DFT results

We ran r2SCAN ΔSCF on r2SCAN+rVV10 geometries on an I atom (bonded to 2 Ru and Al of the surface) of reacted TiI4 (split into I3Ti (on Al and Ru) and I (on Al and Ru)) on bare RuAl(110) (coverage 1.00 per nm²) (remark: not checked against measurements; other products may be lower) and found that its core-level I 3d5/2 binding-energy shift (relative to I bonded to Ti in gaseous titanium tetraiodide, after adding the adsorbate-free surface's work function) is -1.78 eV, its initial-state part of the I 3d5/2 shift (relative to I bonded to Ti in gaseous titanium tetraiodide, after adding the adsorbate-free surface's work function) is 0.56 eV and its final-state (screening) part of the I 3d5/2 shift (relative to I bonded to Ti in gaseous titanium tetraiodide, after adding the adsorbate-free surface's work function) is -2.34 eV.